First-principles data

When Cs3Np2Se6U (C2/m) is calculated with r²SCAN+rVV10, the absolute value of the spin moment μS at the U site (SOC included) is 2.53 μ_B, the absolute value of the spin moment μS at the Np site (SOC included) is 3.61 μ_B and the total spin magnetic moment with spin-orbit coupling is 10.65 μB per formula unit.
When Ti6MnSn2 (P-62m) is calculated with r2SCAN, the absolute value of the spin moment μS at the Mn site (SOC included) is 1.17 μ_B.